DFT results

Compound & Space group & Case & Functional & Remark & Result \\
\hline
one Ga atom on a free-standing 1H-MoSe$_2$ sheet with an O impurity on one Se site of the upper surface & - & as adsorbed, incident from above & r2SCAN+rVV10 & - & Bader charge of Ga 0.73 e; shortest Ga–O distance d$_{min}$ 2.00 Å \\
TaC & Fm-3m & Ga migration by the interstitial mechanism & r²SCAN & - & Bader charge on Ga at the saddle point 0.70 e; m_Ga at the TS 0 μB; relaxation volume ΔV$_{rel}$ at the transition state 22.3 Å³; shortest Ga–C separation in the transition-state geometry 1.82 Å; shortest Ga–Ta separation in the transition-state geometry 2.23 Å \\
β-gallium oxide & - & pair made of C replacing O and Li replacing Ga, charge state +2, on the O site coordinated by 3 Ga at 1.84–1.94 Å, the O site coordinated by 4 Ga at 1.87–2.07 Å and the Ga site coordinated by 6 O at 1.94–2.08 Å & r²SCAN & - & q$_{Bader}$(Ga) for one atom 3.7 Å from the defect center (higher of 2 distinct values at this distance) 1.97 e; Bader charge on a single O atom at 4.2 Å from the defect centre -1.30 e \\
cubic trinickel silicide & Pm$\bar{3}$m & Ga diffusion by exchange with a vacancy, replacing nickel, with a nickel-site vacancy as its partner & r²SCAN & - & Bader charge on Ga at the saddle point 0.35 e; m_Ga at the TS 0 μB; relaxation volume ΔV$_{rel}$ at the transition state 2.8 Å³; shortest Ga–Ni separation in the transition-state geometry 2.31 Å; shortest Ga–Si separation in the transition-state geometry 2.60 Å \\
gallium arsenide & - & pair made of Sn replacing Ga and Zn replacing Ga, net charge 0 e & r²SCAN & - & average net Bader charge of 4 gallium atoms at a distance of 5.3 Å from the defect centre 0.67 e; Bader charge on a single Ga atom at 6.0 Å from the defect centre 0.67 e \\
cubic trimolybdenum silicide & Pm$\bar{3}$n & Ga$_{\mathrm{i}}$ migration & r²SCAN & - & Bader charge on Ga at the saddle point -0.30 e; m_Ga at the TS 0 μB; relaxation volume ΔV$_{rel}$ at the transition state 22.2 Å³; shortest Ga–Mo separation in the transition-state geometry 2.31 Å; shortest Ga–Si separation in the transition-state geometry 2.39 Å \\
cubic titanium carbide & Fm$\bar{3}$m & Ga replacing Ti & r²SCAN & - & Bader charge on Ga 1.48 e; atomic magnetic moment of gallium 0 μB; closest Ga-C contact 2.20 Å \\
(101) face of alpha-cristobalite SiO$_2$ carrying 4.9 hydroxyls per square nanometre as single silanols & - & Ga atom (in C4H10GaO3; bonded to O and C, and to 2 O of the surface) of the adsorbed product of the step O-GaEt2* + O3 → O-GaEt(OOOEt)* (earlier: GaEt3 binds at O-H and loses Et as C2H6), θ = 0.61 nm⁻² & r2SCAN on r2SCAN+rVV10 geometries & the product may have lower forms & ground-state q$_{Bader}$(Ga) 1.66 e; Bader charge on Ga in the core-hole state, including the charge of the hole 2.00 e; ΔN$_{Bader}$ of the adsorbate (core-hole state minus ground state, overestimates charge transfer) 0.23 \\
bare β-Si3N4(10-10) & - & Ga atom (in a molecule with no bond to the surface; bonded to 2 C) of intact adsorbed GaMe3, coverage 0.76 per nm² & r2SCAN on r2SCAN+rVV10 geometries & partly dissociated, with a bond stretched by over 18%; at best metastable, as a reacted form is lower; less sure, as electrons probably drifted into a level that the hole pulls down; a charge-transfer final state, so the main line may lie higher & Bader charge on Ga in the core-hole state, including the charge of the hole 1.26 e; ΔN$_{Bader}$ of the adsorbate (core-hole state minus ground state, overestimates charge transfer) 0.50 \\
zinc-blende GaSb & F-43m & vacancy of Sb next to interstitial H, charge 0, atom: Ga with 1 H at 1.57 Å and 3 Sb at 2.64 to 2.66 Å, 1.6 Å from the defect & r²SCAN & - & Ga Bader charge q (ground state) 0.48 e; Ga Bader charge variation ΔQ with respect to the perfect lattice 0.17 e \\
trigonal ditantalum nitride & P$\bar{3}$1m & Ga replacing N, lowest-energy inequivalent site & r²SCAN & - & Bader charge on Ga -1.32 e; atomic magnetic moment of gallium 0 μB; relaxation volume 15.9 Å³; closest Ga-Ta contact 2.40 Å \\
hexagonal Ta$_5$N$_6$ & P6$_3$/mcm & Ga interstitial & r²SCAN & - & Bader charge on Ga 1.67 e; atomic magnetic moment of gallium 0 μB; relaxation volume 5.6 Å³; closest Ga-N contact 2.09 Å \\